Computed values

1. Sn monomer on Cu(110): r²SCAN+rVV10 energy change upon incorporation by exchange with a surface atom 0.238 eV
2. a single Pb adatom on Au(100): r²SCAN+rVV10 energy change upon incorporation by exchange with a surface atom 0.385 eV
3. a single Rh adatom on Fe(100): RPBE energy change upon incorporation by exchange with a surface atom 0.362 eV
4. Ir monomer on Ag(100): r²SCAN+rVV10 (remark: functionals disagree on its spin) energy change upon incorporation by exchange with a surface atom -1.161 eV